Calculated properties

compound  symmetry  system  theory  remark  surface energy [J/m2]
(401) monoclinic Rb2InGe4As7 surface  Cm  -  r2SCAN+rVV10  -  0.5
Zr2Sn  I4/mcm  (111) surface  r2SCAN+rVV10  -  1.8
(01-18) rhombohedral Zr3NbC4 surface  R-3m  -  r2SCAN  -  1.6
NbBe3  R-3m  (11-26) surface  r2SCAN  -  2.8
Y8NbPd7Bi8  F-43m  (111) surface  r2SCAN  -  1.1
CuInSiTe4  I-4  (101) surface  r2SCAN+rVV10  may be polar  0.5
(110) monoclinic Pd5Si surface  C2/m  -  r2SCAN  -  1.5
(10-12) trigonal CaY2Te3 surface  P-3m1  -  r2SCAN+rVV10  -  0.5
Ni3Pt4  R3  (21-31) surface  r2SCAN  -  1.7
(130) orthorhombic Pt2PdSi surface  Cmcm  -  r2SCAN  -  1.5
(001) orthorhombic Zn2GeAs4 surface  Pnma  -  r2SCAN  -  0.4
(10-10) hexagonal Ti4AlC3 surface  P6_3/mmc  -  PBEsol  -  2.3
(21-30) wurtzite MgTe surface  -  -  r2SCAN+rVV10  -  0.4
(110) filled skutterudite TbRu4P12 surface  -  -  r2SCAN  -  1.6
(001) tetragonal Hg2SnSe4 surface  I-4  -  r2SCAN+rVV10  -  0.4
(012) monoclinic Mo2NiP surface  P2_1/m  without spin polarization  r2SCAN  perhaps lowered by a distortion  1.9
(201) orthorhombic Mg3In2Ge3 surface  Pnma  -  r2SCAN  -  0.7
1T-TaS2  P-3m1  (0001) surface  r2SCAN+D4  -  0.1
CsI  Fm-3m  (110) surface  r2SCAN+rVV10  -  0.2
(001) triclinic Y17Bi6AlO36 surface  P1  -  r2SCAN  -  0.9
(12-32) rhombohedral Sr4CoO6 surface  R-3c  without spin polarization  r2SCAN+rVV10  perhaps lowered by a distortion  1.2
(11-2) monoclinic Sr2NbMoO6 surface  C2/m  -  r2SCAN+rVV10  -  1.7
(211) cubic Co3Al3Si4 surface  Im-3m  without spin polarization  r2SCAN  -  1.8
(010) orthorhombic YGe2 surface  Cmmm  -  r2SCAN  -  0.6
(112) orthorhombic Ir2Si surface  Pnma  -  PBEsol  -  2.4
(10-2) monoclinic BiPd2Te3 surface  P2_1  -  r2SCAN  -  0.4
Gd4Al4O11  Pm  (010) surface  r2SCAN  -  1.6
(10-14) rhombohedral Ba2Nb15O32 surface  R-3  -  r2SCAN  -  1.2
(0001) rhombohedral La3Ir2 surface  R-3  -  r2SCAN  -  0.9
Zr6N  P-31m  (0001) surface  r2SCAN+rVV10  -  2.1
(001) monoclinic Bi3SbS6 surface  P2_1/m  -  r2SCAN  -  0.2
Cr2B  I4/mcm  (110) surface, no spin  r2SCAN  -  4.1